Calculated properties

| Crystal | Space group | System | Functional | Remark | Result |
|---|---|---|---|---|---|
| NiCu (10-10) | P63/mmc, hexagonal | 8.6 Å slab | WC | doubtful: the smearing may have much effect on the result | density of states within about 0.2 eV of the Fermi level 1.248 states/eV per atom; largest spin moment on one atom 0.000 μB |
| Zr2TiNbN4 | P4mm | (110) surface, 11.1 Å film | vdW-DF3-opt2 | - | density of states within about 0.2 eV of the Fermi level 0.387 states/eV per atom |
| Sc6Zr2Ag | - | (10-10) film, about 15 Å thick (on the ordered crystal's own axes), with Hf for the outermost Sc | r2SCAN meta-GGA | - | density of states within about 0.2 eV of the Fermi level 1.420 states/eV per atom |
| CuGaAl (1 0 1) | P4/nmm, tetragonal | 9.9 Å slab | r2SCAN meta-GGA | - | density of states within about 0.2 eV of the Fermi level 0.438 states/eV per atom |
| Mg6Ir2Ag | P-3m1 | (0001) surface, 8.5 Å film | optB86b-vdW | - | density of states within about 0.2 eV of the Fermi level 0.372 states/eV per atom |
| Ta3WMn2 (1 0 1) | P4/mmm, tetragonal | 11.7 Å slab | r²SCAN+rVV10 | - | density of states within about 0.2 eV of the Fermi level 0.568 states/eV per atom; spin polarisation near the Fermi level 6.28 %; largest spin moment on one atom 4.115 μB |
| Y5InSe4 | I4/m, tetragonal | - | DFT (PBEsol) | - | density of states within about 0.2 eV of the Fermi level 0.371 states/eV per atom; shear modulus (Hill average) 41.54 GPa; Young's modulus (Hill average) 105.4 GPa; elastic constant C11 166.8 GPa; elastic constant C12 39.95 GPa; elastic constant C13 19.01 GPa |
| MgRuO4 (0 0 1) | P21/c, monoclinic | 7.5 Å slab | MS0 | - | density of states within about 0.2 eV of the Fermi level 0.692 states/eV per atom |
| Mo5Pt4 | I4/mmm, tetragonal | - | r2SCAN meta-GGA | - | density of states within about 0.2 eV of the Fermi level 0.763 states/eV per atom |
| CaScTiPt2 | I-4m2, tetragonal | - | HSE06 hybrid DFT | - | density of states within about 0.2 eV of the Fermi level 0.660 states/eV per atom |
| Ca2Ni3CuSi2 (11-20) | P3m1, trigonal | 7.9 Å slab | HSE06 hybrid DFT | doubtful | density of states within about 0.2 eV of the Fermi level 0.463 states/eV per atom |
| Ta2MoCo9 (0001) | P-3m1, trigonal | 6.2 Å slab | r2SCAN meta-GGA | - | density of states within about 0.2 eV of the Fermi level 0.773 states/eV per atom; spin polarisation near the Fermi level -37.53 %; largest spin moment on one atom 1.376 μB |
| Y2Ni6B (1 1 1) | Fm-3m, cubic | 8.9 Å slab | r²SCAN+rVV10 | - | density of states within about 0.2 eV of the Fermi level 0.493 states/eV per atom |
| Zr3Ir2AuAl3 (10-10) | P-62m, hexagonal | 18.9 Å slab | DFT (PBEsol) | - | density of states within about 0.2 eV of the Fermi level 0.489 states/eV per atom |
| LaPdIn2 | - | (001) slab, ~11 Å thick, outermost In replaced by Zn | HISS | - | density of states within about 0.2 eV of the Fermi level 0.558 states/eV per atom |
| Ni5Cu (11-20) | P-6m2, hexagonal | 7.4 Å slab | HSE06 hybrid DFT | doubtful: the cells may be in different spin or electronic states, so their differences needn't come from the stated change | density of states within about 0.2 eV of the Fermi level 0.216 states/eV per atom; spin polarisation near the Fermi level -0.26 %; largest spin moment on one atom 1.056 μB |